Simulation summary

Calculations on tetragonal Sm<sub>2</sub>BeGa<sub>2</sub>O<sub>7</sub> in P-42<sub>1</sub>m, No. 113 with r²SCAN yield an incompressibility of 135 GPa.
Calculations on the tetragonal Ca<sub>5</sub>Pt<sub>3</sub>(211) surface in I4/mcm, No. 140 with r²SCAN yield a work function of 2.76 eV.
With HSE06, we obtain for monoclinic K<sub>2</sub>LaTh<sub>5</sub>O<sub>11</sub>N in Pm, No. 6 an E<sub>f</sub> of -3.32 eV atom⁻¹.
With r²SCAN, we obtain for Na3Y4AgSe2S6 in R-3m an E<sub>f</sub> of -1.94 eV atom⁻¹.
With the study of doping limits (r²SCAN+rVV10, against HSE06's band edges), we obtain for rhombohedral MgAl<sub>2</sub>Se<sub>2</sub>S<sub>2</sub> in R-3m, No. 166 an E<sub>F</sub> − E<sub>V</sub> at the p-type doping limit of 1.24 eV, an n-type doping limit (E<sub>CBM</sub> − E<sub>F</sub>) of 0.47 eV and a lower of the n-type and p-type doping limits of 0.47 eV.
With r²SCAN, we obtain for cubic Ti<sub>16</sub>Ni<sub>48</sub>C in Fm-3m, No. 225 (no spin) an E<sub>f</sub> of -0.40 eV atom⁻¹.
With r²SCAN, we obtain for rhombohedral Nb<sub>8</sub>Ga<sub>3</sub>C<sub>7</sub> in R-3m, No. 166 a theoretical bandgap energy of 0.00 eV.
Calculations on AuRuTe4 in P2/m with r²SCAN+rVV10 yield a density of 8.50 g/cc, a decomposition energy ΔE<sub>d</sub> (compound minus competing phases) of 67 meV/atom, a cohesive energy of 3.56 eV atom⁻¹ and a DOS(E<sub>F</sub>) of 0.39 per eV per atom.
With r²SCAN, we obtain for hexagonal BaRu<sub>2</sub>Al<sub>9</sub> in P6/mmm, No. 191 a magnetic moment per atom of 0.00 Bohr magnetons per atom.
With r²SCAN, we obtain for D022 TaAl<sub>3</sub> a density of 6.95 g/cc, a decomposition energy ΔE<sub>d</sub> (compound minus competing phases) of -119 meV/atom, a cohesive energy of 5.05 eV atom⁻¹ and a DOS(E<sub>F</sub>) of 0.16 per eV per atom. Experimentally, it has a density of 7.02 g/cm³ (298 K) and a cohesive energy of 4.79 eV per atom (DO22, derived from heat of formation).
With r²SCAN, we obtain for monoclinic MgInAs in P2<sub>1</sub>/m, No. 11 a shear modulus μ of 26 GPa and a Young's modulus E of 64 GPa.
With r²SCAN, we obtain for Co3Ir in P2/c a magnetic moment per atom of 1.49 Bohr magnetons per atom.
Calculations on orthorhombic SnSO<sub>4</sub> in Pnma, No. 62 with HSEsol yield a theoretical bandgap energy of 5.46 eV.
With r²SCAN, we obtain for the hexagonal Ta<sub>2</sub>CS(0001) surface in P6<sub>3</sub>/mmc, No. 194 an E<sub>surf</sub> of 0.70 J/m².
With r²SCAN, we obtain for Ba2Ru7O18 in P-1 a shear modulus μ of 71 GPa and a Young's modulus E of 180 GPa.
Calculations on orthorhombic K<sub>3</sub>Na<sub>2</sub>In<sub>4</sub>I<sub>9</sub> in Immm, No. 71 with r²SCAN+rVV10 yield a magnetic moment per atom of 0.00 Bohr magnetons per atom.
Calculations on trigonal Hf<sub>12</sub>GaC<sub>9</sub>Bi<sub>6</sub> in P-31m, No. 162 with r²SCAN yield a theoretical bandgap energy of 0.00 eV.
With r²SCAN, we obtain for the langasite-type Sr<sub>3</sub>Ga<sub>2</sub>Ge<sub>4</sub>O<sub>14</sub>(10-10) surface an ionisation energy of 5.66 eV.
With r²SCAN, with a whole hole, we obtain for hexagonal Re<sub>4</sub>CN in P-6m2, No. 187 (element: N, hole: whole) a N K-edge energy at the first inflection point (full core hole) of 399.0 eV, an energy of the first absorption maximum at the nitrogen K edge in the full-core-hole (FCH) approximation of 399.6 eV, a full-core-hole (FCH) N 1s photoabsorption cross section at the lowest-energy peak of 1.967 Mb and an energy of the strongest N K-edge peak (full core hole) of 401.4 eV.
With r²SCAN+rVV10, we obtain for cubic GaAl<sub>4</sub>Se<sub>4</sub>S<sub>4</sub> in F-43m, No. 216 an incompressibility of 62 GPa.
With r²SCAN, we obtain for monoclinic Sn<sub>6</sub>As<sub>4</sub>OS in Cm, No. 8 an E<sub>f</sub> of -0.23 eV atom⁻¹.
Calculations on monoclinic Pt<sub>6</sub>Sn<sub>5</sub> in C2/c, No. 15 with RPBE (remark: on (112)) yield a PZC (RPBE) of -0.39 V and a RPBE electric double-layer capacitance of 17.7 μF/cm².
With r²SCAN, we obtain for monoclinic Ti<sub>9</sub>O<sub>2</sub>N<sub>8</sub> in C2/m, No. 12 an E<sub>f</sub> of -2.13 eV atom⁻¹.
Calculations on the cubic BaSrGaSbO<sub>6</sub>(100) surface in F-43m, No. 216 (against: water) with band alignment (HSE06, as a correction to r²SCAN+rVV10) (remark: from the mean of two faces 2.4 eV apart; about 1.9 eV more on a face of like energy) yield an OER driving force of photogenerated holes at pH 7 from HSE06 of 0.57 eV.